DFT results

bare copper(111), reaction HfCp(NMe2)3 → C11H22HfN3* + H* (by C-H scission; HfCp(NMe2)3 = (cyclopentadienyl)tris(dimethylamido)hafnium), 0.88 nm² cell / optB88-vdW//r2SCAN+rVV10 (remark: not checked against measurements) / reaction energy to the adsorbed products, relative to the separated reactants: -0.70 eV